When AuLaNaSb (F-43m, no. 216) is calculated with PBEsol, the volume per atom is 25.7 Å³/atom.